Simulation summary

According to HSE06, Ba2TcS4 (No. 139) (remark: doubtful: it includes the strain energy of another functional's geometry) has a formation enthalpy of -1.39 eV per atom.
According to PET-OMAD-S (machine-learned potential), MoIr (No. 221) has a formation enthalpy of 0.33 eV per atom.
At the MS-B86bl level, Hf3Cu2AgS8 (R-3m) (remark: doubtful: it includes the strain energy of another functional's geometry) shows a formation enthalpy of -0.95 eV per atom.
Experimentally, CaB2O4 (Pbcn) has a formation enthalpy of -2030.9 kJ/mol (single crystal, 298 K). At the r²SCAN-L level, CaB2O4 (calcium metaborate) (No. 66) (remark: doubtful: it includes the strain energy of another functional's geometry) shows a formation enthalpy of -2.70 eV per atom.
According to r²SCAN, LuSb2O4Cl (No. 123) has a formation enthalpy of -2.19 eV per atom.
At the PBEsol level, Ga4SnSb2Te (No. 8) shows a formation enthalpy of -0.09 eV per atom.
Experimentally, NbS2 (phase not stated) has a formation enthalpy of -356 kJ/mol (298.15 K). According to PET-OMAD-S (machine-learned potential), 1T-niobium disulfide (remark: doubtful: it includes the strain energy of another functional's geometry) has a formation enthalpy of -1.09 eV per atom.
According to BEEF-vdW, Lu6AsS4 (Cmcm) (remark: doubtful: it includes the strain energy of another functional's geometry) has a formation enthalpy of -1.53 eV per atom.
At the r²SCAN+rVV10 level, AgZn2AlTe4 (No. 121) shows a formation enthalpy of -0.46 eV per atom.
According to r²SCAN, Hf2TaRu (No. 123) has a formation enthalpy of -0.37 eV per atom.
At the TM level, Ru2Mn (No. 164) (remark: not the ground state) shows a formation enthalpy of 0.22 eV per atom.
According to SevenNet-0+D3(BJ) (machine-learned potential), In6BSb7 (No. 146) has a formation enthalpy of 0.08 eV per atom.
At the r²SCAN+D3(BJ)-ATM level, C16H12Se2 (P21) shows a formation enthalpy of -0.02 eV per atom.
According to BEEF-vdW, Ni2In-type dicobalt germanide has a formation enthalpy of -0.05 eV per atom.
According to HSE06, Rb2GeBr3Cl2I (No. 8) (remark: doubtful: it includes the strain energy of another functional's geometry) has a formation enthalpy of -1.24 eV per atom.
According to HSE06, Cs3Rb2CuSbAs (No. 160) has a formation enthalpy of -0.39 eV per atom.
According to r²SCAN, PtCo2Ge4 (No. 166) has a formation enthalpy of -0.16 eV per atom.
At the WC level, MoTlBr6 (No. 225) shows a formation enthalpy of -0.65 eV per atom.
At the r²SCAN level, CdGeCl6 (No. 148) shows a formation enthalpy of -0.99 eV per atom.
At the LDA level, Sr2In6Si (P-3m1) (remark: doubtful: it includes the strain energy of another functional's geometry) shows a formation enthalpy of -0.29 eV per atom.
At the optB86b-vdW level, TaRuCu4 (F-43m) shows a formation enthalpy of 0.00 eV per atom.
According to r²SCAN, Y4Sb3Bi (No. 65) has a formation enthalpy of -1.34 eV per atom.
According to HSE06, TaMnCu6 (No. 123) (remark: doubtful: it includes the strain energy of another functional's geometry) has a formation enthalpy of 0.20 eV per atom.
At the PET-OMat-S (machine-learned potential) level, In5NAs3Sb (No. 160) shows a formation enthalpy of 0.01 eV per atom.
According to HSE06, Ca2Cu2BiSb (No. 115) has a formation enthalpy of -0.66 eV per atom.
According to r²SCAN+rVV10, Ca6CTeCl6 (No. 123) has a formation enthalpy of -2.01 eV per atom.
According to HSE06, CsRbZnFeH6 (P3m1) has a formation enthalpy of -0.19 eV per atom.
According to LDA, SnZnSe2 (No. 123) (remark: doubtful: it includes the strain energy of another functional's geometry) has a formation enthalpy of -0.32 eV per atom.
According to SevenNet-l3i5 (machine-learned potential), Sr2Au2TiSe5 (No. 12) has a formation enthalpy of -1.09 eV per atom.
At the HSE06 level, SnTiF6 (No. 225) (remark: doubtful: it includes the strain energy of another functional's geometry) shows a formation enthalpy of -3.11 eV per atom.
At the r²SCAN level, Ca4HgSe5 (No. 166) shows a formation enthalpy of -1.84 eV per atom.
According to r²SCAN, Ag2AlBO4 (No. 82) has a formation enthalpy of -1.90 eV per atom.